GGA-PBEsol gives InCu<sub>2</sub>AlO<sub>4</sub> (#164) a density of 5.875 g/cc, an average nearest-neighbor distance ⟨d<sub>NN</sub>⟩ of 1.893 angstrom, a cell parameter a of 3.069 angstrom, a c of 11.54 angstrom and a mean distance between the aluminum site and the 6 closest atoms of 1.988 angstrom.
GGA-PBE predicts that AuCdSn2 (P-3m1) has a density of 8.695 g/cc and an average nearest-neighbor distance ⟨d<sub>NN</sub>⟩ of 2.881 angstrom.
GGA-PBEsol predicts that Zr<sub>2</sub>LaKO<sub>6</sub> (#38) has a density of 5.401 g/cc, an average nearest-neighbor distance ⟨d<sub>NN</sub>⟩ of 2.180 angstrom, a cell parameter a of 8.306 angstrom, a cell length b of 5.790 angstrom, a c of 5.836 angstrom and a mean distance between the zirconium site and the 6 closest atoms of 2.079 angstrom.
GGA-PBE predicts that C<sub>2</sub>Ge<sub>5</sub>Si<sub>5</sub> (#156) has a density of 3.963 g/cc, an average nearest-neighbor distance ⟨d<sub>NN</sub>⟩ of 2.179 angstrom, a cell parameter a of 3.727 angstrom, a c of 18.37 angstrom and a mean distance between the carbon site and the 4 closest atoms of 2.150 angstrom.
GGA-PBE gives TiLi<sub>4</sub>S<sub>3</sub>O (#36) a density of 2.058 g/cc, an average nearest-neighbor distance ⟨d<sub>NN</sub>⟩ of 2.095 angstrom, a cell parameter a of 9.665 angstrom, a cell length b of 8.840 angstrom, a c of 7.095 angstrom and an average first-shell bond length around the Ti site of 1.825 angstrom.
GGA-PBEsol predicts that κ-carbide AlFe<sub>3</sub>C has a density of 6.814 g/cc.
GGA-PBE gives BaCaZr2O6 (#44) a density of 5.298 g/cc, an average nearest-neighbor distance ⟨d<sub>NN</sub>⟩ of 2.191 angstrom, a cell parameter a of 5.917 angstrom, a cell length b of 8.238 angstrom, a c of 5.862 angstrom and a shortest Zr nearest-neighbor distance of 2.090 angstrom.
PBE+D3(BJ) predicts that 4H-SnS2 (P63mc) has a density of 4.481 g/cc, an average nearest-neighbor distance ⟨d<sub>NN</sub>⟩ of 2.582 angstrom, a cell parameter a of 3.666 angstrom, a c of 11.64 angstrom and a shortest Sn nearest-neighbor distance of 2.581 angstrom. Experimentally, it has a = 3.65, c = 11.8 Å (berndtite-4H). Experimentally, SnS2 (hexagonal, P-3m1) has a density of 4.5 g/cm³.